Simulation summary

| formula | symmetry | theory | ΔEf [eV atom⁻¹] |
|---|---|---|---|
| CoTa2O6 (cobalt(II) tantalate) | P4_2/mnm | r2SCAN+U | -2.8 |